DFT results

formula; system; theory; remark; result
the reaction NH2* → NH* + H* on Al/Sc-terminated Al3Sc(111); -; r2SCAN+rVV10//rev-vdW-DF2; not checked against measurements; ΔE_rxn (species adsorbed separately) -0.64 eV
a-InGaZnO (In:Ga:Zn = 5:1:6); "O atom (neighbours Zn at 1.91 Å (which has 4 O), Zn at 1.98 Å (4 O), In at 2.10 Å (4 O); 1.74 Å from the defect) at an O vacancy (charge +2; the missing O was bonded to 2 In and 2 Zn; nearest metals In at 2.2 Å, Zn at 2.2 Å, Zn at 2.2 Å, In at 2.3 Å and Zn at 3.6 Å)"; LAK ΔSCF on r2SCAN geometries; "not checked against measurements; a learned potential made the glass; includes a lasting rearrangement of the glass; without the cell's charged background, about 0.2 eV higher per unit of positive charge"; O 1s BE shift vs. mean O BE of the defect-free film 0.12 eV
sapphire (aluminium oxide); F–C complex (F_O–C_Al), charge +2, C1 symmetry, local vibrational mode: the 3rd highest of 3, mostly of atoms other than the defect's C and F; DFT-r2SCAN; -; "proportion of the vibrational mode's kinetic energy carried by an O neighbour 1.30 Å away from the C of the defect (greater share of 2 such neighbours) 0.34; KE(O)/KE(mode) for O at 1.30 Å from defect C (lower ratio of 2 such atoms) 0.33; fraction of the mode's kinetic energy on one O atom 1.29 Å from the defect C atom 0.32"
O atom elimination from VO(OH) upon gas-phase electron capture to leave the V(OH)⁻ anion; -; B2GP-PLYP-D3(BJ)//ωB97X-D3(BJ); not checked against measurements; reaction threshold energy from thermochemistry at 0 K 5.94 eV
the reaction H2* + Cl* → HCl* + H* on Ru(0001); -; r2SCAN+rVV10//rev-vdW-DF2; "the same calculation in rev-vdW-DF2 missed its lab check; probably too high; only an estimate, as no saddle converged"; energy barrier measured from the isolated adsorbed reactants 1.67 eV
W in place of one Rh atom in the top plane of the Rh(111) surface; -; r2SCAN+rVV10 on rescaled rev-vdW-DF2 geometries; "the same calculation in rev-vdW-DF2 missed its lab check on pure metals; the slab may have a lower magnetic state"; "energy to replace one rhodium atom with tungsten using the elemental solids as reservoirs -0.60 eV; energy change on moving the impurity to this site from an equivalent site 4.3 Å below the surface 0.48 eV"
gaseous W(CO)3(N2)⁺; doublet, cation of: tricarbonyl(dinitrogen)tungsten; ωB97X-D3(BJ); -; "min. W-C distance (centre to ligand) 1.961 Å; center-to-ligand d_max(W–C) 2.050 Å; W–N distance (center to ligand) 2.200 Å; smallest C–W–C bond angle 82 degrees; maximum C-W-C angle 94 degrees; minimum C-W-N angle 91 degrees"
single gas-phase pair of neutral Li and Cl atoms; lowest-lying electronic state obtained; scalar-relativistic r2SCAN; -; "highest occupied molecular orbital energy at a separation of 0.25 Å -4.27 eV; highest occupied molecular orbital energy at a separation of 0.3 Å -5.96 eV; highest occupied molecular orbital energy at a separation of 0.35 Å -6.18 eV; highest occupied molecular orbital energy at a separation of 0.4 Å -5.98 eV; highest occupied molecular orbital energy at a separation of 0.45 Å -5.69 eV; highest occupied molecular orbital energy at a separation of 0.5 Å -5.41 eV"
Hf₂Si₂O₅N₂ in non-crystalline form; reaction Hf-N + HF → Hf-F + H-N of one molecule with one Hf-N bond, attack on Hf bonded to 3 O and 4 N, cleaving one 2.21 Å bond to N that carries 2 Si and 2 Hf, at 94°, 94° and 142° to that bond, site chosen for low TS energy; PBE0-D3(BJ) on r2SCAN+rVV10 geometries; "the same calculation in r2SCAN+rVV10 missed its lab check on reaction energies; a learned potential made the glass; other bonds change too; the search is unsure in glasses with a metal; the molecule splits at another bond first; the attacked bond doesn't fully break"; ΔrE relative to the infinitely separated molecule and glass, negative if exoergic -1.21 eV
HfO2 on In-terminated InAs(001); "O atom (bonded to 3 Hf at 2.00 to 2.10 Å; 5.9 Å into the amorphous HfO2 from the interface) in a stack"; HSE06 ΔSCF; "atoms' shifts narrowly missed their lab check; one small model of the interface"; O 1s CLS vs. mean BE inside a-HfO₂ 0.20 eV
polar o-phase Hf₀.₅Zr₀.₅O₂ (Pca2_1) doped with Y on 6.25% of cation sites, with 1.56% of the O sites vacant for charge compensation and a further 1.56% vacant uncompensated; cell relaxed to zero stress, single Hf₁₅Zr₁₅Y₂O₆₂ SQS, all units switched together through Pbcm, oxygen penetrating the cation planes; r2SCAN+rVV10; not checked against measurements; "energy barrier to polarisation reversal, ΔEb 150.3 meV per formula unit; energy of the switched state referenced to the as-built state, dopants staying on the same sites 9.5 meV per formula unit; Ps along c (ΔP/2) 66.5 μC/cm²"
SiH2(NEt2)2 adsorbed on bare Cu(111); coverage 0.67 per nm², intact; r2SCAN+rVV10; -; "deformation energy of the surface 0.14 eV; adsorbate distortion energy 1.15 eV; interaction term of the adsorption energy, with adsorbate and surface in their deformed geometries -3.08 eV; nonlocal dispersion contribution to the adsorption energy -0.91 eV"